Formula, Space group, Functional, Remark, ΔH_mix relative to ScAlO₃ (C2/m) and ScInO₃ (C2/m) [meV per atom]
Sc₂AlInO₆ (scandium aluminum indium oxide), No. 8, MACE-MPA-0 (machine-learned potential), doubtful: the cell and its end members may not have kept one structure, 43.07